Simulation summary

| compound | space group | case | method | remark | result |
|---|---|---|---|---|---|
| CuGaTi2S6 | P4/mmm | - | PBEsol+U | doubtful | total DOS at the Fermi energy 0.392 states/eV per atom |
| VW intermetallic | Cmmm | +2% biaxial strain in (001), no Poisson relaxation | DFT-r2SCAN | - | total DOS at the Fermi energy 0.948 states/eV per atom; average band velocity magnitude at EF 4.731 10⁵ m/s |
| Ge1 Mo2 Sn1 | P-6m2 | at a pressure of 4 GPa | WC | doubtful | total DOS at the Fermi energy 0.632 states/eV per atom; average band velocity magnitude at EF 2.811 10⁵ m/s |
| Ge1 Ni2 Si1 | P21/m | at a pressure of 4 GPa | RPBE | - | total DOS at the Fermi energy 0.255 states/eV per atom |
| CuZnAlAs2 (copper zinc aluminum arsenide) | Pmmm | - | DFT-PBE | doubtful | total DOS at the Fermi energy 0.478 states/eV per atom |
| cubic TaC | - | under uniaxial strain of +1.5% in the [111] direction, other dimensions fixed | LAK | - | total DOS at the Fermi energy 0.303 states/eV per atom; average band velocity magnitude at EF 10.30 10⁵ m/s |
| Ta5Nb intermetallic | P2/m | +2.4% [001] uniaxial strain | RPBE | - | total DOS at the Fermi energy 1.256 states/eV per atom |
| N2 Si1 Zn1 | P-6m2 | - | DFT (LDA) | - | total DOS at the Fermi energy 0.254 states/eV per atom; average band velocity magnitude at EF 5.520 10⁵ m/s |
| MnFeBr4 (manganese iron bromide) | - | two-dimensional crystal, εyy = +4%, other strain components zero, y in-plane and ⊥ shortest lattice vector | DFT-PBE | - | total DOS at the Fermi energy 0.787 states/eV per atom; spin polarization P close to the Fermi level -100 %; largest local magnetic moment (spin contribution) 4.438 Bohr magnetons |
| AuSi4 (gold silicide) | Ccce | at a pressure of 5 GPa | r²SCAN+SOC | - | total DOS at the Fermi energy 0.378 states/eV per atom |
| Co1 Ge1 Ni1 Si1 | P21 | biaxially strained by -0.5% in the (100) plane | DFT-PBEsol | - | total DOS at the Fermi energy 0.457 states/eV per atom; strain energy 0.530 meV/atom; average in-plane stress (tensile positive) -1.420 GPa |
| rock-salt ZrN | Fm-3m | - | PW91 | doubtful | total DOS at the Fermi energy 0.348 states/eV per atom; average band velocity magnitude at EF 9.961 10⁵ m/s |
| TiNi intermetallic | P4/nmm | biaxially strained by +1% in the (001) plane | DFT-PBEsol | - | total DOS at the Fermi energy 1.212 states/eV per atom; average band velocity magnitude at EF 2.072 10⁵ m/s; strain energy 1.814 meV/atom |
| Ti4GaAl3 intermetallic | Pmmm | - | optB86b-vdW | - | total DOS at the Fermi energy 0.873 states/eV per atom |
| KLaRuO4 | I4mm | - | DFT-r2SCAN | - | total DOS at the Fermi energy 0.564 states/eV per atom |
| Fe2Cu2InAl intermetallic | P-6m2 | - | revTPSS | - | total DOS at the Fermi energy 0.915 states/eV per atom; spin polarization P close to the Fermi level -65.54 %; largest local magnetic moment (spin contribution) 2.515 Bohr magnetons |
| C1 Ge3 Si4 | P-43m | -1% [111] uniaxial strain | MS2 | - | total DOS at the Fermi energy 0.029 states/eV per atom |
| RhPb | P63/mmc | - | DFT-r2SCAN | - | total DOS at the Fermi energy 0.338 states/eV per atom; average band velocity magnitude at EF 8.056 10⁵ m/s |
| Cd1 S3 Si1 | - | two-dimensional crystal | DFT (LDA) | - | total DOS at the Fermi energy 0.325 states/eV per atom |
| Co2 Fe2 Mn1 Ni1 Pd1 Pt1 | R3m | - | optB86b-vdW | - | total DOS at the Fermi energy 1.218 states/eV per atom; spin polarization P close to the Fermi level -66.54 %; largest local magnetic moment (spin contribution) 3.402 Bohr magnetons |
| ZrTiSe4 | - | sheet | GFN1-xTB (tight binding) | - | total DOS at the Fermi energy 0.426 states/eV per atom |
| ScNbC2 (scandium niobium carbide) | R-3m | - | DFT-r2SCAN | - | total DOS at the Fermi energy 0.135 states/eV per atom |
| HfZrN2 (hafnium zirconium nitride) | P-6m2 | at the lattice parameters of HfTiN2 | DFT-PBE | - | total DOS at the Fermi energy 0.240 states/eV per atom |
| Au4PbSnP4 | Amm2 | -1.5% biaxial strain in the (001) plane | DFT-PBE | doubtful | total DOS at the Fermi energy 0.330 states/eV per atom |